Calculations on Ba$_2$AuGa$_4$Ge$_3$ [P$\bar{4}$m2, tetragonal] with r²SCAN yield a 450 nm reflectance of 57 %, a 550 nm reflectance of 54 %, a 633 nm reflectance of 58 % and a 650 nm reflectance of 60 %.

Calculations on AgCu$_2$MnS$_4$ [I$\bar{4}$2m, tetragonal] with r²SCAN yield a 450 nm reflectance of 29 %, a 550 nm reflectance of 25 %, a 633 nm reflectance of 12 % and a 650 nm reflectance of 10 %.

With r²SCAN, we obtain for Lu$_3$Ge$_4$ [Cmcm, orthorhombic] a 450 nm reflectance of 51 %, a 550 nm reflectance of 52 %, a 633 nm reflectance of 54 % and a 650 nm reflectance of 54 %.

Calculations on GdMnB$_4$ [Pbam, orthorhombic] with r²SCAN yield a 450 nm reflectance of 43 %, a 550 nm reflectance of 44 %, a 633 nm reflectance of 46 % and a 650 nm reflectance of 46 %.

Calculations on Ca$_2$NiPd$_3$As$_4$ [P$\bar{4}$m2, tetragonal] with r²SCAN yield a 450 nm reflectance of 31 %, a 550 nm reflectance of 47 %, a 633 nm reflectance of 62 % and a 650 nm reflectance of 64 %.

Calculations on NaLuCu$_2$P$_2$ [P$\bar{3}$m1, trigonal] with r²SCAN yield a 450 nm reflectance of 36 %, a 550 nm reflectance of 47 %, a 633 nm reflectance of 44 % and a 650 nm reflectance of 43 %.

With r²SCAN, we obtain for Au$_2$AgGe [P4/mmm, tetragonal] a 450 nm reflectance of 63 %, a 550 nm reflectance of 61 %, a 633 nm reflectance of 62 % and a 650 nm reflectance of 63 %.

Calculations on PrRe$_2$ [P6$_3$/mmc, hexagonal] with r²SCAN yield a 450 nm reflectance of 58 %, a 550 nm reflectance of 63 %, a 633 nm reflectance of 63 % and a 650 nm reflectance of 63 %.

With r²SCAN, we obtain for CaLaPd4Si4 [P4/mmm] a 450 nm reflectance of 38 %, a 550 nm reflectance of 52 %, a 633 nm reflectance of 62 % and a 650 nm reflectance of 64 %.

Calculations on La$_2$Ir$_{12}$P$_7$ [P$\bar{6}$, hexagonal] with r²SCAN yield a 450 nm reflectance of 47 %, a 550 nm reflectance of 48 %, a 633 nm reflectance of 47 % and a 650 nm reflectance of 47 %.

Calculations on Sc$_5$Ni$_4$Ga [P4/mmm, tetragonal] with r²SCAN yield a 450 nm reflectance of 39 %, a 550 nm reflectance of 40 %, a 633 nm reflectance of 39 % and a 650 nm reflectance of 39 %.

Calculations on MoPd$_2$Au [P4/mmm, tetragonal] with r²SCAN yield a 450 nm reflectance of 60 %, a 550 nm reflectance of 57 %, a 633 nm reflectance of 56 % and a 650 nm reflectance of 57 %.

With r²SCAN, we obtain for Mg4PdSn3 [P4/mmm] a 450 nm reflectance of 65 %, a 550 nm reflectance of 80 %, a 633 nm reflectance of 86 % and a 650 nm reflectance of 86 %.

With r²SCAN, we obtain for Ca$_2$Au$_3$ZnSn$_4$ [P$\bar{4}$m2, tetragonal] a 450 nm reflectance of 54 %, a 550 nm reflectance of 54 %, a 633 nm reflectance of 52 % and a 650 nm reflectance of 52 %.

Calculations on Ni$_3$BAs [C2/m, monoclinic] with r²SCAN yield a 450 nm reflectance of 49 %, a 550 nm reflectance of 55 %, a 633 nm reflectance of 57 % and a 650 nm reflectance of 57 %.

With r²SCAN, we obtain for La2Ni2Ga [Cmmm] a 450 nm reflectance of 54 %, a 550 nm reflectance of 59 %, a 633 nm reflectance of 58 % and a 650 nm reflectance of 57 %.

With r2SCAN+rVV10, we obtain for Ca3Y3ScSe8 [R-3m] a 450 nm reflectance of 18 %, a 550 nm reflectance of 14 %, a 633 nm reflectance of 11 % and a 650 nm reflectance of 10 %.

With r²SCAN, we obtain for TbZnSn [P6$_3$/mmc, hexagonal] a 450 nm reflectance of 51 %, a 550 nm reflectance of 51 %, a 633 nm reflectance of 57 % and a 650 nm reflectance of 57 %.

Calculations on NiRh$_2$Pt [I$\bar{4}$m2, tetragonal] with r²SCAN yield a 450 nm reflectance of 72 %, a 550 nm reflectance of 79 %, a 633 nm reflectance of 79 % and a 650 nm reflectance of 79 %.

Calculations on BaPd$_3$Sn$_2$ [P6mm, hexagonal] with r²SCAN yield a 450 nm reflectance of 46 %, a 550 nm reflectance of 46 %, a 633 nm reflectance of 51 % and a 650 nm reflectance of 51 %.

Calculations on SrCu$_5$Ga$_7$ [Imm2, orthorhombic] with r²SCAN yield a 450 nm reflectance of 68 %, a 550 nm reflectance of 71 %, a 633 nm reflectance of 71 % and a 650 nm reflectance of 71 %.

With r²SCAN, we obtain for YMgPdGa [F$\bar{4}$3m, cubic] a 450 nm reflectance of 43 %, a 550 nm reflectance of 36 %, a 633 nm reflectance of 50 % and a 650 nm reflectance of 55 %.

Calculations on Y$_2$PtZn$_5$ [Cmcm, orthorhombic] with r²SCAN yield a 450 nm reflectance of 51 %, a 550 nm reflectance of 68 %, a 633 nm reflectance of 74 % and a 650 nm reflectance of 75 %.

Calculations on AgSn [P6$_3$/mmc, hexagonal] with r²SCAN yield a 450 nm reflectance of 81 %, a 550 nm reflectance of 85 %, a 633 nm reflectance of 85 % and a 650 nm reflectance of 85 %.

With r²SCAN, we obtain for TiAl5 [P6322] a 450 nm reflectance of 58 %, a 550 nm reflectance of 59 %, a 633 nm reflectance of 62 % and a 650 nm reflectance of 62 %.

With r²SCAN, we obtain for Cr$_3$GeC$_2$ [P6$_3$/mmc, hexagonal] a 450 nm reflectance of 41 %, a 550 nm reflectance of 51 %, a 633 nm reflectance of 53 % and a 650 nm reflectance of 53 %.

With r²SCAN, we obtain for MgIn$_5$ [C2/m, monoclinic] a 450 nm reflectance of 90 %, a 550 nm reflectance of 90 %, a 633 nm reflectance of 90 % and a 650 nm reflectance of 90 %.

Calculations on Ti$_3$Ru$_2$Zn [P4/mmm, tetragonal] with r²SCAN yield a 450 nm reflectance of 53 %, a 550 nm reflectance of 55 %, a 633 nm reflectance of 58 % and a 650 nm reflectance of 58 %.

Calculations on MgHf$_3$Rh$_4$ [R$\bar{3}$m, rhombohedral] with r²SCAN yield a 450 nm reflectance of 36 %, a 550 nm reflectance of 34 %, a 633 nm reflectance of 40 % and a 650 nm reflectance of 41 %.

With r²SCAN, we obtain for UCu$_2$P$_2$ [P$\bar{3}$m1, trigonal] a 450 nm reflectance of 46 %, a 550 nm reflectance of 44 %, a 633 nm reflectance of 45 % and a 650 nm reflectance of 45 %.

With r²SCAN, we obtain for La$_2$Pd$_2$GeSb [P$\bar{6}$m2, hexagonal] a 450 nm reflectance of 37 %, a 550 nm reflectance of 32 %, a 633 nm reflectance of 44 % and a 650 nm reflectance of 48 %.

Calculations on La$_4$AuC [C2/c, monoclinic] with r²SCAN yield a 450 nm reflectance of 50 %, a 550 nm reflectance of 54 %, a 633 nm reflectance of 54 % and a 650 nm reflectance of 54 %.